{"compound": "solid Hf(C15H28N3)(NMe2)3 (C15H28N3 has SMILES CN(C)C(=NC1CCCCC1)[N-]C1CCCCC1)", "system": "molecular crystal, space group P21/c, 4 formula units per primitive cell, hypothetical packing copied from the Ti analogue", "method": "rev-vdW-DF2", "d_avg(Hf–N) [angstrom]": 2.136, "closest intermolecular H···H contact [angstrom]": 2.12, "minimum intermolecular C–H distance [angstrom]": 2.82, "closest intermolecular C···C contact [angstrom]": 3.59}